{"compound": "HfAuCuIn", "space_group": "F-43m, No. 216", "system": "(110) surface plane, 6.9 Å thin film", "method": "PET-OMAD-S (machine-learned potential)", "surface energy γ [J/m²]": 1.23}
{"compound": "Y5Bi4Te", "space_group": "I4/m, No. 87", "system": "(100) surface plane, 9.8 Å thin film", "method": "HSE06", "remark": "doubtful: it includes the strain energy of another functional's geometry", "surface energy γ [J/m²]": 0.70}
{"compound": "Sc3TiIr4", "space_group": "P4/mmm, No. 123", "system": "(110) surface plane, 6.6 Å thin film", "method": "HSE06", "remark": "doubtful: it includes the strain energy of another functional's geometry", "surface energy γ [J/m²]": 2.15}
{"compound": "Ba3Mg2", "space_group": "P4/mmm, No. 123", "system": "(101) surface plane, 8.4 Å thin film", "method": "HSE06", "remark": "doubtful: it includes the strain energy of another functional's geometry", "surface energy γ [J/m²]": 0.45}